Simulation summary

When ScCu5 (P6/mmm) is calculated with r2SCAN+D3(BJ)-ATM, the formation energy is -0.14 eV per atom.

We ran r2SCAN+rVV10 on NbNiSi (P4/nmm) and found that its formation energy is -0.74 eV per atom.

When tribarium tungstate (P21/c) is calculated with r2SCAN meta-GGA, the formation energy is -2.91 eV per atom.

When SrHOI (Pnma) is calculated with HSE06 hybrid DFT, the formation energy is -1.99 eV per atom.

We ran MACE-MPA-0 (machine-learned potential) on Zr8Cr2FePt (C222) and found that its formation energy is -0.13 eV per atom.

When Ca6SnSiNF (F-43m) is calculated with PET-MAD-S 1.6 (machine-learned potential), the formation energy is -1.34 eV per atom.

When Ta3Nb4N7 (P3m1) is calculated with MACE-MPA-0 (machine-learned potential), the formation energy is -1.09 eV per atom.

When RuCoGaGe (F-43m) is calculated with r2SCAN+rVV10, the formation energy is -0.16 eV per atom.

When Mg4In5Ga (P4/mmm) is calculated with GGA-PBEsol, the formation energy is -0.09 eV per atom.

We ran HSE06 hybrid DFT on scheelite-type strontium molybdate (I41/a) and found that its formation energy is -2.62 eV per atom. Experimentally, it has a formation enthalpy of -369.8 kcal/mol, or -2.673 eV/atom (298 K).

We ran PET-OMat-S (machine-learned potential) on Au3InSb2 (Cmcm) and found that its formation energy is -0.12 eV per atom.

When MnFe2PtNi2 (P4mm) is calculated with GGA-PBEsol (remark: not the ground state), the formation energy is -0.04 eV per atom.

We ran GGA-PBEsol on Zr4PdPt3Ge4 (Pm) and found that its formation energy is -1.05 eV per atom.

When Ti3Si2Ge4 (C2) is calculated with GGA-PBEsol, the formation energy is -0.54 eV per atom.

When CuZn2Al (I4/mmm) is calculated with r2SCAN+D4, the formation energy is -0.03 eV per atom.

We ran GGA-PBEsol on Cu4Ge (P4/nbm) and found that its formation energy is 0.13 eV per atom.